Calculated properties

TiSiC2 (space group P-4m2)
functional: DSH
calculated widest DOS gap near the Fermi level E_F: 1.657 eV
calculated energy gap between occupied and unoccupied states: 1.657 eV

KSO4 (space group P-1), O-site P (site 4 of 4), 1 out of 16
functional: DFT-PBEsol
cell spin magnetic moment: 1 μB
maximum spin magnetic moment on a single atom: 0.197 μB

NaHf3O6 (space group Cm)
functional: SevenNet-0 (machine-learned potential)
θ_D from the mean sound velocity: 317.6 K

In4Ga3P2As5 (space group R3m), neutral As vacancy (site 4 of 5), 42-atom cell
functional: r2SCAN+D4
remark: doubtful: the moment doesn't fit the electron count, so bands are partly filled on this k-mesh
calculated energy gap between occupied and unoccupied states: 0.000 eV

TiMo3Se5Te3 (space group P1), neutral Se interstitial, 24-site supercell
functional: rVV10
density of states N(E) averaged over approximately E_F ± 0.4 eV: 0.409 states/eV per atom

Ga6Se5S, Bi substituting for Se (site 4 of 5) in a sheet, 1 in 15
functional: DFT-HSE06
calculated widest DOS gap near the Fermi level E_F: 2.310 eV
calculated energy gap between occupied and unoccupied states: 0.000 eV

BaRu2O6 (space group Pbam), (100) surface, slab thickness = 12.0 Å
functional: DFT-r2SCAN
E_surf: 0.88 J m⁻²

In7PAsSb5 (space group P1), Se substituting for Sb (site 4 of 5), 1 in 10
functional: DFT-PBEsol
calculated energy gap between occupied and unoccupied states: 0.000 eV

Sr3MgAg8 (space group Cm), neutral Mg on the Sr site (next to 12 Ag, 3 Mg and 1 Sr), 36-atom host supercell, chemical potentials taken from the elemental phases
functional: DFT-HSE06
remark: doubtful: it includes the strain energy of another functional's geometry
energy of formation: 0.15 eV

Ni13Au3 (space group Amm2), Pt substituting for Au (next to 2 Au and 10 Ni), 1 in 6
functional: TM
remark: doubtful: it includes the strain energy of another functional's geometry
substitution energy E_sub: -0.65 eV

BiTeS2O (space group P4/nmm)
functional: DFT (LDA)
density of states N(E) averaged over approximately E_F ± 0.2 eV: 0.183 states/eV per atom

CsCl-type CoSi (space group Pm-3m), Co-site Mo, 1 out of 16
functional: DFT-r2SCAN
a-axis lattice constant: 2.780 Å
average distance from the impurity site to the 8 nearest atoms: 2.462 Å
relative change in volume per atom: 1.832 %